diamond cubic Si, Cd substitutional, charge 0, spin 1, about C3v symmetry, nucleus: Si with 4 Si at 2.31 to 2.36 Å, 2.31 Å from the atom with the most spin, mean of 3 alike; DD-PBE0 on HSE06 geometries (remark: the ground state is unsure; the isotropic part lacks core polarization); ²⁹Si isotropic hyperfine coupling constant 3.04 MHz; silicon-29 dipolar hyperfine coupling constant (A∥ − A_iso)/2 -0.71 MHz